First-principles data

With r2SCAN on r2SCAN+rVV10 geometries, we obtain for a surface Hf atom (bonded to 6 O and H; 1.1 Å below the adsorbate-free surface's top heavy atom) beside reacted B2H6 (rearranged) on HfO₂(001) (monoclinic, hydroxylated, bridging OH at 7.6 nm⁻²) (adsorbate coverage of 0.95 per nm²) (remark: other products may be lower) a ground-state Bader charge of Hf of 2.63 e and a Bader charge of Hf with the core hole (hole charge included) of 2.76 e.